Q: What does r2SCAN+rVV10 give for the band of the O-H stretch of hydrogen-bonded OH bonded to Hf (one mode per cell) at the reacting site before the step O-Hf(C5H5)(NMe2)(OH)* + H2O → O-Hf(C5H5)(OH)2* + HNMe2 (earlier: HfCp(NMe2)3 binds at O-H and loses NMe2 as HNMe2, then H2O replaces the grafted group's NMe2 with OH, releasing HNMe2) on hydroxylated (101) face of α-cristobalite SiO₂ with 4.9 OH nm⁻² present as single silanols (cell covering 1.6 square nanometres) (remark: such values missed their lab check in r2SCAN+rVV10; rough for a hydrogen-bonded group)?
A: The ν_anh (Morse estimate) is 3453 cm⁻¹.

Q: What does r2SCAN+rVV10 give for the band of the O-H stretch of weakly hydrogen-bonded OH bonded to Ga (one mode per cell) at the reacting site after the step O-HfCl3* + H2O → O-HfCl2(OH)* + HCl (earlier: HfCl4 binds at O-H and loses Cl as HCl) on a-InGaZnO₄ surface at a coverage of 6.9 OH/nm² (cell covering 1.2 square nanometres) (remark: such values missed their lab check in r2SCAN+rVV10; one small patch, and a learned potential made the glass; other bonds also changed, which the equation doesn't show; the product may have lower forms; rough for a hydrogen-bonded group)?
A: The ν_anh (Morse estimate) is 3499 cm⁻¹.